PBEsol (partly with r2SCAN force constants) + T-matrix and Boltzmann transport gives the In_{Sn} defect in cassiterite (tin dioxide) (charge state -1, free-carrier scattering neglected, directionally averaged) (remark: the same calculation in r2SCAN missed its lab check on dopants that give free carriers; the defect's scattering is probably a little low) a lattice thermal conductivity (LTC) with 1 × 10^17 defects/cm^3 at room temperature of 38.4 W/m-K, a κph (T = 300 K, n_def = 1 × 10¹⁸ cm⁻³) of 38.3 W/m-K, a lattice thermal conductivity (LTC) with 1 × 10^19 defects/cm^3 at room temperature of 38.1 W/m-K, a κ_latt(300 K) at a defect concentration of 1×10²⁰ cm⁻³ of 36.1 W/m-K and a phonon heat conductivity for 1 × 10²¹ defects per cubic centimeter at room temperature of 26.5 W/m-K.
ωB97M-V/SMD//B3LYP-D4 gives the aqueous cleavage of the Ga-O bond of Ga(OH)2(H2O)-OSi(OH)3 (a cluster model of a silicate of Ga) by HF with H3O⁺ (3 further explicit waters, etchant at 1 mol/L, its parts already together, a path on which the metal first binds the new group) (remark: this method missed its lab check; includes the metal's uptake of water; the metal may hold too few waters; forms with a further bridge, which can be much lower, were left out) a ΔG of the product complex vs. separated reactants (25 °C) of -33.5 kJ mol⁻¹.
r2SCAN+rVV10 predicts that a free-standing (11-20) film of 3 cation layers cut from hexagonal (P-3m1) La2O3 (indices in the a, b, c = 3.9, 3.9, 6.1 Å setting, adsorbate-free) (remark: not checked against measurements) has an effective coordination number in cation layer 1 from the surface, averaged over both faces of 4.1 and an effective coordination number in cation layer 2 from the surface, averaged over both faces of 6.5.
HSE06 ΔSCF on r2SCAN+rVV10 geometries gives a Cl atom (bonded to Al, and to Si of the surface) of intact adsorbed AlMe2Cl on bare Si(100), with buckled dimers (p(2×2)) (coverage 0.85 per nm²) (remark: its lab check passed, but had no case like this; partly dissociated, with a bond stretched by over 18%; at best metastable, as a reacted form is lower) a Cl 2p3/2 BE (vs. E_vac of the adsorbate-free surface, one-point calibration to experiment) of 204.54 eV.
LAK + Boltzmann transport with a constant mean free path predicts that Ti2InC (space group P63/mmc) (r2SCAN structure) (remark: the same calculation in r2SCAN missed its lab check; the mean Hall coefficient's sign depends on the scattering that is assumed; so anisotropic that a polycrystal's value can lie far from the mean) has a 1/(e·abs(mean RH)) at 295 K of 8.07 ×10²² cm⁻³ and a carrier Hall mobility normalised to a mean free path of 1 nm at 295 K of 0.395 cm²/Vs.
DD-r2SCAN predicts that the Re_{C} defect in carbon (space group Fd-3m, No. 227) (most stable configuration of each charge state) has a relaxation volume at charge +1, Fermi level at the top of the valence band of 14.5 Å^3, a V_rel (q = +1, EF = CBM) of 15.4 Å^3, a linear strain dependence of the formation energy under in-plane biaxial tension on (001), defect charge +1, Fermi level pinned at the valence band edge of -758 meV/% and a strain derivative of the defect formation energy under uniaxial tension along [110], charge state +1, Fermi level at the VBM of -375 meV/%.
vdW-DF2 predicts that CH2 adsorbed on bare cubic TaN(100), distorted (coverage 0.65 per nm², intact) (remark: the thin slab distorts; the surface is metastable, as it has a lower form) has a d_min(C_ads-Ta_surf) of 2.25 Å.
HSE06 on r2SCAN geometries gives an In atom (bonded to 6 O at 2.10 to 2.39 Å) in amorphous In-Ga-O with In:Ga = 2:1 (quenched sample no. 2, free of defects) (remark: such values missed their lab check, which had only other elements; a learned potential made the glass) a ¹¹⁵In NQCC (C_Q) of 221 MHz.
B2GP-PLYP-D3(BJ)//ωB97X-D3(BJ) predicts that the gas-phase dissociation InH3(PMe3) → InH2(PMe3) + H (remark: not checked against measurements) has a BDE(0 K) of 3.05 eV.
rev-vdW-DF2 predicts that *AlH2Cl → *AlH2 + *Cl over Ru(0001) (remark: the saddle is mainly another motion than the bond's breaking) has a d(Al–Cl) at the transition state for the bond being cleaved of 2.36 Å, a magnitude of the imaginary frequency at the transition state in the rigid-slab approximation of 30 cm-1, a net Bader charge of the adsorbate at the transition state of 0.28 e and a ZPVE correction to the forward barrier height of -0.01 eV.
DFT-r2SCAN predicts that wurtzite GaN with Sc on 50% of the cation sites ((0001) film at -2% biaxial strain, one quasi-random Ga24Sc24N48 cell) (remark: not checked against measurements) has a squared thickness-mode coupling factor k_t² of 9.4 %.
PBEsol (partly with r2SCAN force constants) + T-matrix and Boltzmann transport gives the F_{As} defect in cubic boron arsenide (charge state -1, 1 unpaired electron, off-center F, free-carrier scattering neglected, defect concentration 1×10²⁰ cm⁻³) (remark: the same calculation in r2SCAN missed its lab check on dopants that give free carriers; leaves out scattering by the defect's spin or reorientation) a lattice thermal conductivity suppression (1 − κL/κL,0) at room temperature of 93 % and an increase in inverse thermal conductivity at room temperature of 9.8 m K/kW.
DFT-r2SCAN gives the Si_{i} defect in tetragonal zirconium dioxide (remark: the guest may have taken a host atom's site) a closest silicon–oxygen distance, charge state 0 of 1.68 Å.
DFT-HSE06 gives the Ni_{In} defect in c-indium(III) oxide (charge 0, spin 1/2, on the In site with 6 O at a mean 2.18 Å, about Ci symmetry, nucleus: O with 1 Ni at 1.96 Å and 3 In at 2.20 to 2.27 Å, 1.96 Å from the atom with the most spin, mean of 2 alike) an a_iso(¹⁷O) of -8.60 MHz, an axial component of the ¹⁷O hyperfine tensor, (A∥ − A_iso)/2 of 5.38 MHz, a ¹⁷O NQCC of -4.66 MHz, a nuclear quadrupole coupling asymmetry η of 0.38, a Voronoi spin population of the atom of -0.042 electrons and a site-projected net spin of p character (PAW sphere) of -0.037 electrons.
DFT-r2SCAN predicts that interstitially incorporated Al in amorphous Cu50Ta50 (optimized from starting points in the largest free-volume pockets, avg. over sites) (remark: a learned potential made the glass) has a QB(Al) at the TS of the lowest-Ea hop of 1.38 e, a volume enclosed by the zero-flux surfaces around Al at the lowest-barrier hop's saddle point of 8.2 Å^3, a local moment on the Al atom at the top of the lowest migration barrier of 0.0 μB and a nearest-neighbor distance of Al at the saddle point of the lowest-barrier hop of 2.29 Å.
r2SCAN+rVV10 gives Sc-doped wurtzite GaN with Sc on 25% of cation sites ((0001) epitaxial film, -3% biaxial strain, alloy modeled by one Ga36Sc12N48 SQS, polarization reversal of 48 formula units along the lowest path found without constraints) (remark: not checked against measurements) a switching barrier Eb of 108.8 meV per formula unit.
r2SCAN+rVV10 gives the reaction MeSH → SMe* + H* (by S-H scission, with the H going to the surface's N; MeSH = methanethiol) on TiN(100) (clean surface) (A = 1.16 nm² per cell) a length of the new H-N bond in the product of 1.05 Å.
r2SCAN ΔSCF on r2SCAN+rVV10 geometries gives an I atom (bonded to C, and to 3 Mo of the surface) of intact adsorbed EtI on bare Mo(110) (coverage 0.89 per nm²) (remark: not checked against measurements; at best metastable, as a reacted form is lower) a core-level I 3d5/2 binding-energy shift (relative to I bonded to C in gaseous EtI, after adding the adsorbate-free surface's work function) of -1.07 eV, an initial-state part of the I 3d5/2 shift (relative to I bonded to C in gaseous EtI, after adding the adsorbate-free surface's work function) of 2.21 eV and a final-state (screening) part of the I 3d5/2 shift (relative to I bonded to C in gaseous EtI, after adding the adsorbate-free surface's work function) of -3.28 eV.
r2SCAN-D4//ωB97X-D3(BJ) gives the gas-phase dissociative ionization e⁻ + RhH(PF3)4 → Rh(PF3)4⁺ + H + 2 e⁻ (remark: not checked against measurements) a 0 K thermochemical limit for the reaction of 10.06 eV.
DFT-r2SCAN predicts that interstitial H in amorphous InGaZnO4 of low density (5.53 g/cm³) (charge -1, with H bonded to Zn at 1.65 Å, In at 1.85 Å, and 2.74 Å from the nearest O) (remark: a learned potential made the glass; this method's wavenumbers just missed their lab check) has a largest harmonic wavenumber of the hydrogen vibrations of 1726 cm-1 and a Bader charge on H of -0.43 e.
transition-state theory on HSE06-D3(BJ)//r2SCAN+rVV10 gives HfCl4 adsorbed on a full inhibitor layer of butylamine (bound by BuNH2 → C4H11N*; 1.7 per nm²) on amorphous Si3N4 surface with 4.3 NH2 nm⁻² and 4.3 NH nm⁻² (A = 1.16 nm² per cell) (remark: not checked against measurements; one patch of a glass that a learned potential made; the slab has a lower form; with estimated vibrations) an activation energy for molecular desorption from the Arrhenius equation at 250 °C of 2.59 eV, a log10 k_des (k_des in s⁻¹) for desorption of the intact molecule at 150 °C of -12.1, a log10 k_des (k_des in s⁻¹) for desorption of the intact molecule at 250 °C of -6.2 and a log10 k_des (k_des in s⁻¹) for desorption of the intact molecule at 350 °C of -2.2.
ωB97M-V//ωB97X-D3(BJ) predicts that the gas-phase dissociation CF3CHFCF3⁺ → i-C3F7 + H⁺ (parent molecule: 1,1,1,2,3,3,3-heptafluoropropane) (remark: not checked against measurements) has a dissociation energy D_0 of 5.52 eV.
RPBE predicts that Co at the coincidence interface of Ru(0001) with N-terminated TiN(111) (one solute atom per 1.01 nm², matched at 16:13 surface cells, rotated by 13.9°, TiN strained by 0.3% and 0.3%) (remark: the same calculation in r2SCAN missed its lab check; an idealized interface, with no sites tried inside the TiN) has a solute-induced change in the work of separation per solute atom in the Rice-Wang model, solute on the TiN side after fracture (negative = embrittling) of -0.30 eV.
r2SCAN+rVV10 gives AlCl3 adsorbed on hydroxylated β-Ga2O3(010) with 5.8 terminal OH and 5.8 bridging OH per nm² (intact molecule, surface coverage 0.73 nm^-2) (remark: not checked against measurements; at best metastable, as a reacted form is lower in r2SCAN+rVV10) an adsorption energy with respect to 1/2 Al2Cl6(g) of -1.95 eV.
DFT-r2SCAN predicts that interstitially incorporated Al in amorphous Si2N2O (electron chemical potential at midgap) (remark: not checked against measurements; a learned potential made the glass; the guest binds to a flaw of the glass in some cells) has a stable charge state q of 1 e.
r2SCAN with semicore states predicts that an O atom (bonded to 3 In at 2.11 to 2.17 Å) in non-crystalline In–Ga–Zn oxide with [In]:[Ga]:[Zn] = 3:1:1 (quenched sample no. 1, free of defects) (remark: such values missed their lab check; a learned potential made the glass) has a nuclear quadrupole coupling constant C_Q of ¹⁷O of 3.85 MHz.
one-shot HSE06 on r2SCAN+rVV10 orbitals and geometries gives a substrate-free HfO2 film 8 cation layers thick, cut parallel to the (110) plane of the monoclinic P21/c crystal (each surface carrying 3 added H2O per 38 Å²) (remark: not checked against measurements; sensitive to the arrangement of H; the k-mesh can miss a band edge) an average bulk-based EA of the two surfaces of 1.10 eV.
transition-state theory on HSE06-D3(BJ)//r2SCAN+rVV10 gives the reaction O-H* + O-MoCl4* → (O)2MoCl3* + HCl (later ligand exchange; following O-H* + MoCl5 → O-MoCl4* + HCl; the grafted Mo is bonded to one O of the surface) on OH-terminated α-Al2O3(0001) with a bridging-OH coverage of 15.3 per nm² (A = 1.37 nm² per surface cell) (remark: r2SCAN+rVV10 missed its lab check on barriers) a log10 of the rate constant in s⁻¹ at 100 °C of -2.2, a log10 of the rate constant in s⁻¹ at 200 °C of 0.7, a log10 of the rate constant in s⁻¹ at 300 °C of 2.7 and a log10 of the rate constant in s⁻¹ at 400 °C of 4.0.
DFT-r2SCAN gives an O atom (neighbours Zn at 2.06 Å (which has 5 O), In at 2.12 Å (4 O), In at 2.19 Å (5 O), In at 2.26 Å (6 O); 2.67 Å from the defect) at an O vacancy (charge +1; the missing O was bonded to 3 In; nearest metals In at 2.1 Å, In at 2.2 Å, In at 2.3 Å, Ga at 3.0 Å and Ga at 3.4 Å) in amorphous In-Ga-Zn oxide (In:Ga:Zn = 3:2:1) (remark: a learned potential made the glass; it may ionize in a larger cell; this form is never the stable one in HSE06) a l = 0 component of the spin population in the atom's PAW augmentation sphere of 0.006 electrons and a spin-up minus spin-down p occupancy of the atom's PAW sphere of 0.057 electrons.
CCSD(T)//ωB97X-D3(BJ) predicts that the gas-phase electron-impact dissociative ionization GeHBr2 + e⁻ → Br⁺ + GeHBr + 2e⁻ (remark: not checked against measurements) has a 0 K thermochemical limit for the reaction of 13.62 eV.
DFT-HSE06 predicts that wurtzite GaN with Y on 25% of the cation sites (stress-free, one quasi-random Ga36Y12N48 cell) (remark: this method missed its lab check) has a theoretical bandgap (counting any defect levels) of 3.1 eV.
scalar-relativistic r2SCAN predicts that a single gas-phase pair of neutral Ar and I atoms (most stable electronic state found) has a HOMO eigenvalue at an interatomic distance of 0.6 Å of -3.75 eV, a HOMO eigenvalue at an interatomic distance of 0.7 Å of -3.46 eV, a HOMO eigenvalue at an interatomic distance of 0.8 Å of -3.44 eV, a HOMO eigenvalue at an interatomic distance of 0.9 Å of -4.57 eV, a HOMO eigenvalue at an interatomic distance of 1 Å of -3.20 eV and a HOMO eigenvalue at an interatomic distance of 1.1 Å of -2.17 eV.